Sc4As2SbSe (P2/m, #10) was studied in r²SCAN, where its shortest center-to-vertex distance in the As coordination polyhedron equals 2.717 Å and its first-shell As bond distance (max.) equals 2.752 Å.

CsTaAs2O8 (C2/m, #12) was studied in HSE06, where its shortest center-to-vertex distance in the As coordination polyhedron equals 1.631 Å and its first-shell As bond distance (max.) equals 1.705 Å.